r²SCAN run on amorphous phase of In-Ga-Zn-O with 2:1:2 cation stoichiometry, O atom (bonded to 1 In and 2 Ga; 3.19 Å from the defect) at an O vacancy (charge +2; the missing O was bonded to 2 In and 1 Ga; nearest metals Ga at 2.0 Å, In at 2.4 Å, In at 2.4 Å, Zn at 3.1 Å and Ga at 3.3 Å) (remark: such values missed their lab check; a learned potential made the glass) finished: ¹⁷O NMR quadrupolar coupling parameter C_Q = 5.03 MHz, η (EFG) = 0.56
r²SCAN run on amorphous phase of In-Ga-Zn-O with 1:4:1 cation stoichiometry, O atom (bonded to 1 In and 2 Ga; 3.42 Å from the defect) at interstitial H (charge +1; as a hydroxyl; nearest metals Ga at 2.3 Å, Ga at 2.4 Å, Ga at 2.7 Å, Ga at 3.0 Å and Ga at 3.0 Å) (remark: such values missed their lab check; a learned potential made the glass) finished: ¹⁷O NMR quadrupolar coupling parameter C_Q = 5.57 MHz, η (EFG) = 0.58
HSE06 on r²SCAN geometries run on amorphous In-Ga oxide (In:Ga = 1:2), O atom (bonded to 4 Ga; 3.88 Å from the defect) at interstitial H (charge -1; as H on metal; nearest metals Ga at 1.7 Å, Ga at 1.9 Å, In at 3.3 Å, Ga at 3.4 Å and Ga at 3.4 Å) (remark: such values missed their lab check; a learned potential made the glass; usually not the lowest form at this charge) finished: ¹⁷O NMR quadrupolar coupling parameter C_Q = 2.94 MHz
HSE06 on r²SCAN geometries run on Ga₂O₃ (amorphous), O atom (bonded to 3 Ga; 2.89 Å from the defect) at an O vacancy (charge +2; the missing O was bonded to 3 Ga; nearest metals Ga at 1.8 Å, Ga at 2.5 Å, Ga at 2.5 Å, Ga at 2.5 Å and Ga at 3.1 Å) (remark: such values missed their lab check; a learned potential made the glass; includes a lasting rearrangement of the glass) finished: ¹⁷O NMR quadrupolar coupling parameter C_Q = 7.27 MHz
LAK on r²SCAN geometries run on amorphous phase of In-Ga-Zn-O with 5:1:6 cation stoichiometry, O atom (bonded to 2 In and 2 Zn at 2.01 to 2.18 Å), defect-free, quenched sample 7 (remark: such values missed their lab check; a learned potential made the glass) finished: ¹⁷O NMR quadrupolar coupling parameter C_Q = -2.28 MHz
LAK on r²SCAN geometries run on amorphous In-Zn-O with In:Zn = 2:1, O atom (bonded to 4 In; 2.94 Å from the defect) at an O vacancy (charge 0; the missing O was bonded to 3 In; nearest metals In at 1.6 Å, In at 2.0 Å, In at 2.4 Å, Zn at 3.1 Å and In at 3.5 Å) (remark: such values missed their lab check; a learned potential made the glass) finished: ¹⁷O NMR quadrupolar coupling parameter C_Q = 1.90 MHz
LAK on r²SCAN geometries run on amorphous Ga-Zn oxide (Ga:Zn = 1:1), O atom (bonded to 2 Ga and 2 Zn at 1.91 to 2.01 Å), defect-free, quenched sample 8 (remark: such values missed their lab check; a learned potential made the glass; the sign means little, as η is near 1) finished: ¹⁷O NMR quadrupolar coupling parameter C_Q = 1.84 MHz
r²SCAN with semicore states run on amorphous In-Ga-O with In:Ga = 2:1, O atom (bonded to 2 In and 1 Ga at 1.88 to 2.13 Å), defect-free, quenched sample 8 (remark: such values missed their lab check; a learned potential made the glass) finished: ¹⁷O NMR quadrupolar coupling parameter C_Q = -3.44 MHz
LAK on r²SCAN geometries run on reduced-density amorphous InGaZnO₄ (ρ = 5.53 g cm⁻³), O atom (bonded to 2 In and 2 Ga; 2.74 Å from the defect) at an O vacancy with one H 3.2 Å away (charge -1; as H on metal; the missing O was bonded to 3 In and 1 Ga; the metals nearest to the vacant site are Zn at 1.4 Å, In at 1.8 Å, In at 2.3 Å, Ga at 3.0 Å and Ga at 3.5 Å) (remark: such values missed their lab check; a learned potential made the glass; metals trap two of the electrons, and in HSE06 such forms are almost never as stable as charge +1; includes a lasting rearrangement of the glass; the sign means little, as η is near 1) finished: ¹⁷O NMR quadrupolar coupling parameter C_Q = -3.08 MHz
r²SCAN run on amorphous In-Zn-O with In:Zn = 1:1, O atom (bonded to 4 In; 2.75 Å from the defect) at an O vacancy holding one H (charge +1; as H on metal; the missing O was bonded to 3 In and 1 Zn; nearest metals Zn at 1.8 Å, In at 2.2 Å, In at 2.3 Å, In at 2.8 Å and In at 2.9 Å) (remark: such values missed their lab check; a learned potential made the glass) finished: ¹⁷O NMR quadrupolar coupling parameter C_Q = -2.44 MHz, η (EFG) = 0.79
r²SCAN with semicore states run on amorphous In-Zn-O with In:Zn = 1:2, O atom (bonded to 2 In and 2 Zn at 1.92 to 2.23 Å), defect-free, quenched sample 4 (remark: such values missed their lab check; a learned potential made the glass) finished: ¹⁷O NMR quadrupolar coupling parameter C_Q = -1.66 MHz
LAK on r²SCAN geometries run on amorphous In-Zn-O with In:Zn = 1:5, O atom (bonded to 4 Zn at 1.99 to 2.20 Å), defect-free, quenched sample 5 (remark: such values missed their lab check; a learned potential made the glass) finished: ¹⁷O NMR quadrupolar coupling parameter C_Q = 2.51 MHz
r²SCAN run on amorphous phase of In-Ga-Zn-O with 1:3:2 cation stoichiometry, O atom (bonded to 2 In and 1 Ga; 3.29 Å from the defect) at an O vacancy (charge +2; the missing O was bonded to 1 In, 2 Ga and 1 Zn; nearest metals In at 2.0 Å, Ga at 2.3 Å, Zn at 2.4 Å, Ga at 2.4 Å and In at 2.7 Å) (remark: such values missed their lab check; a learned potential made the glass; includes a lasting rearrangement of the glass) finished: ¹⁷O NMR quadrupolar coupling parameter C_Q = 3.99 MHz, η (EFG) = 0.32
HSE06 on r²SCAN geometries run on amorphous Ga-Zn-O with Ga:Zn = 1:2, O atom (bonded to 4 Zn; 2.80 Å from the defect) at an O vacancy holding one H (charge -1; as H on metal; the missing O was bonded to 1 Ga and 3 Zn; nearest metals Zn at 1.7 Å, Ga at 1.9 Å, Zn at 1.9 Å, Zn at 2.0 Å and Zn at 3.5 Å) (remark: such values missed their lab check; a learned potential made the glass; it may ionize in a larger cell; metals trap two of the electrons, and in HSE06 such forms are almost never as stable as charge +1) finished: ¹⁷O NMR quadrupolar coupling parameter C_Q = -1.98 MHz
LAK on r²SCAN geometries run on amorphous Ga-Zn-O with Ga:Zn = 2:1, O atom (bonded to 2 Ga and 1 Zn; 2.31 Å from the defect) at interstitial H (charge +1; as a hydroxyl; nearest metals Ga at 2.3 Å, Zn at 2.6 Å, Zn at 2.6 Å, Ga at 3.1 Å and Zn at 3.1 Å) (remark: such values missed their lab check; a learned potential made the glass) finished: ¹⁷O NMR quadrupolar coupling parameter C_Q = 3.92 MHz
r²SCAN run on amorphous In-Ga-Zn oxide (In:Ga:Zn = 3:1:1), O atom (neighbours Ga at 1.82 Å (which has 5 O), Ga at 1.85 Å (4 O), In at 2.47 Å (6 O); 2.35 Å from the defect) at an O vacancy with one H 2.8 Å away (charge -1; as H on metal; the missing O was bonded to 3 In; the metals nearest to the vacant site are In at 1.6 Å, In at 1.8 Å, In at 2.3 Å, In at 3.2 Å and Ga at 3.6 Å) (remark: such values missed their lab check; a learned potential made the glass; it may ionize in a larger cell; metals trap two of the electrons, and in HSE06 such forms are almost never as stable as charge +1) finished: ¹⁷O NMR quadrupolar coupling parameter C_Q = 5.35 MHz, η (EFG) = 0.23